| crystal | functional | remark | reaction energy relative to isolated adsorbed species, without coadsorbate interactions [eV] |
|---|---|---|---|
| the reaction CH3OH* → CH2OH* + H* on Ni(111) | r²SCAN+rVV10//rev-vdW-DF2 | not checked against measurements | 0.02 |
| dissociation step Mo(NH)F6(ad) → MoF6(ad) + NH(ad) on β-Mo2N(001) with mixed Mo/N termination | rev-vdW-DF2 | this method puts whole depositions too far uphill | -1.09 |